Computed values

parallel bilayer of BN midway between Ab Bc and Ab Ca stacking, stacking listed bottom to top, anions in uppercase by HSE06-D3(BJ) on r²SCAN+rVV10 geometries (remark: not checked against measurements; sensitive to the layer spacing, which this method didn't relax) -> energy relative to Ab Bc stacking 3.53 meV per unit cell